Compound & Space group & Case & Method & Remark & Result \\
\hline
monoclinic hafnium dioxide & P2$_{1}$/c, No. 14 & interstitial iron diffusion, path: the lowest for long-range travel, charge +3 & HSE06 & a change of spin could lower the barrier; a rival form or path lies close; the supercell may bias an open shell's anisotropy; not checked against measurements & slope of migration energy vs. tensile biaxial strain in the (001) plane 32 meV/%; strain coefficient of the migration energy under uniaxial tension along [100] 42 meV/% \\
4H-carborundum & - & interstitial zirconium diffusion, path: the lowest for long-range travel within one plane, charge 0 & HSE06 & a change of spin could lower the barrier; the supercell may bias an open shell's anisotropy; not checked against measurements & slope of migration energy vs. tensile biaxial strain in the (001) plane -94 meV/%; minimum strain derivative of the migration barrier over orientations, uniaxial stress along [100] (tensile strain positive) -72 meV/%; (∂E$_{m}$/∂ε)_max over orientations, uniaxial stress along [100], tension positive -20 meV/% \\